First-principles data

formula; symmetry; system; functional; work function [eV]; measured
Ta2BP; R-3m; (11-20) face, 5.0 Å film; r2SCAN meta-GGA; 4.53; -
columbium carbide; F-43m; (110) face, 5.1 Å film; DFT-LDA; 4.02; NbC (Fm-3m): work function = 3.8 eV